Task: estimate the GGA-PBEsol result for TaNb₂VO₁₀ (Pm, monoclinic) (-2% [010] uniaxial strain).
Answer: hole mass (harmonic mean over directions) 2.344 m_e, energy relative to the unstrained cell 3.906 meV/atom and uniaxial stress, positive in tension -4.464 GPa

Q: What does r²SCAN give for Li₅SbO₅ (C2/m, monoclinic)?
A: The hole mass (harmonic mean over directions) is 1.388 m_e.

Task: estimate the GGA-PBEsol result for Cd₆S₅Se (P3m1, trigonal).
Answer: hole mass (harmonic mean over directions) 0.329 m_e, shear modulus (Hill average) 17.26 GPa, Young's modulus (Hill average) 47.24 GPa, elastic constant C11 84.90 GPa and elastic constant C12 51.29 GPa

Q: What does r²SCAN give for Zr3N4 (I-43d)?
A: The hole mass (harmonic mean over directions) is 1.263 m_e.

Q: What does r²SCAN give for BeSeO₄ (I-4, tetragonal) (remark: doubtful)?
A: The hole mass (harmonic mean over directions) is 2.712 m_e.

Q: What does GGA-PBEsol give for KMgAs (P4/nmm, tetragonal) (fixed KMgSb cell) (remark: doubtful)?
A: The hole mass (harmonic mean over directions) is 0.619 m_e.

Task: estimate the PBE+D3(BJ) result for Ag₄FCl₃ (P4/mmm, tetragonal) (ε_biax = -0.5% in the (110) plane).
Answer: hole mass (harmonic mean over directions) 0.664 m_e

Q: What does revTPSS give for ordered Ge₀.₀₆₂₅Si₀.₉₃₇₅ (Amm2, orthorhombic) (ε_biax = +1.5% in the (010) plane)?
A: The hole mass (harmonic mean over directions) is 0.221 m_e.